Simulation summary

Q: What does DFT (PBEsol) give for the orthorhombic CoZnSn(010) surface in Ama2, no. 40 (film thickness 8.1 Å)?
A: The surface energy is 1.37 J/m^2.

Q: What does MACE-MPA-0 (machine-learned potential) give for the hexagonal CaCuBi(10-10) surface in P6₃mc, no. 186 (film thickness 8.0 Å)?
A: The surface energy is 0.76 J/m^2.

Task: estimate the MACE-MPA-0 (machine-learned potential) result for the orthorhombic RbBa₂TaO₅(100) surface in Immm, no. 71 (film thickness 8.1 Å).
Answer: surface energy 0.51 J/m^2

Q: What does AM05 give for the orthorhombic ZrAuAl₂(010) surface in Cmcm, no. 63 (film thickness 15.3 Å) (remark: doubtful: it includes the strain energy of another functional's geometry)?
A: The surface energy is 1.89 J/m^2.

Q: What does DFT (PBEsol) give for the tetragonal TaGeSb(100) surface in P4/nmm, no. 129 (film thickness 9.3 Å)?
A: The surface energy is 1.66 J/m^2.

Task: estimate the DFT-LDA result for the monoclinic Y₃Cu₄Si₂(110) surface in C2/m, no. 12 (film thickness 7.6 Å).
Answer: surface energy 1.82 J/m^2

Q: What does HISS give for the orthorhombic MgScPt(001) surface in Pnma, no. 62 (film thickness 8.3 Å) (remark: doubtful: it includes the strain energy of another functional's geometry)?
A: The surface energy is 1.31 J/m^2.

Task: estimate the HSEsol result for the (110) surface of Ta4NbMo5 in P4/mmm (9.0 Å film) (remark: doubtful: it includes the strain energy of another functional's geometry).
Answer: surface energy 3.14 J/m^2

Task: estimate the r2SCAN+SOC result for the tetragonal Sc₄Zr(110) surface in I4/m, no. 87 (film thickness 15.2 Å) (remark: doubtful: it includes the strain energy of another functional's geometry).
Answer: surface energy 1.35 J/m^2

Task: estimate the DFT (PBEsol) result for the (110) surface of TiVMoCo in F-43m (8.4 Å film).
Answer: surface energy 2.78 J/m^2

Q: What does MACE-MPA-0 (machine-learned potential) give for the famatinite-type InGa₃N₄(100) surface (film thickness 4.6 Å)?
A: The surface energy is 1.73 J/m^2.

Task: estimate the PET-OMat-S (machine-learned potential) result for the tetragonal LaRu₂P₂(101) surface in I4/mmm, no. 139 (film thickness 3.8 Å).
Answer: surface energy 1.49 J/m^2

Task: estimate the HSE06 hybrid DFT result for the (100) surface of CaNiRuGe2 in I-4m2 (8.0 Å film) (remark: doubtful: it includes the strain energy of another functional's geometry).
Answer: surface energy 1.53 J/m^2

Task: estimate the DFT-LDA result for the rhombohedral VZrCN(11-20) surface in R-3m, no. 166 (film thickness 7.7 Å) (remark: doubtful: it includes the strain energy of another functional's geometry).
Answer: surface energy 2.85 J/m^2

Task: estimate the r2SCAN meta-GGA result for the rhombohedral Sn₂AsTe(11-20) surface in R-3m, no. 166 (film thickness 8.4 Å).
Answer: surface energy 0.28 J/m^2

Task: estimate the PET-OMAD-S (machine-learned potential) result for the orthorhombic GaAlNAs(110) surface in P222₁, no. 17 (film thickness 10.7 Å).
Answer: surface energy 0.41 J/m^2

Q: What does vdW-DF2 give for the monoclinic PdAuBi₄(001) surface in P2₁/c, no. 14 (film thickness 10.2 Å) (remark: doubtful: it includes the strain energy of another functional's geometry)?
A: The surface energy is 0.38 J/m^2.

Q: What does HSE06 hybrid DFT give for the monoclinic ThZrTiO₆(010) surface in Cm, no. 8 (film thickness 3.9 Å)?
A: The surface energy is 0.84 J/m^2.

Q: What does PET-OMat-S (machine-learned potential) give for the monoclinic Zr₂TiC₂(010) surface in C2/m, no. 12 (film thickness 7.0 Å)?
A: The surface energy is 1.55 J/m^2.

Task: estimate the r2SCAN meta-GGA result for the tetragonal Rb₂HgO₂(110) surface in I4/mmm, no. 139 (film thickness 11.6 Å).
Answer: surface energy 0.19 J/m^2

Q: What does MS0 give for the trigonal SrSn₂Ge₂(10-11) surface in P-3m1, no. 164 (film thickness 10.6 Å) (remark: doubtful: it includes the strain energy of another functional's geometry)?
A: The surface energy is 0.48 J/m^2.

Task: estimate the WC result for the (100) surface of Cu2ZnO3 in Pmmn (5.9 Å film) (remark: doubtful: it includes the strain energy of another functional's geometry).
Answer: surface energy 1.21 J/m^2

Task: estimate the PET-OMAD-S (machine-learned potential) result for the monoclinic La₈AgCu₂(010) surface in C2/m, no. 12 (film thickness 7.7 Å).
Answer: surface energy 0.68 J/m^2

Q: What does AM05 give for the orthorhombic Fe₅B₂(100) surface in Cmmm, no. 65 (film thickness 5.8 Å) (remark: doubtful: it includes the strain energy of another functional's geometry)?
A: The surface energy is 3.43 J/m^2.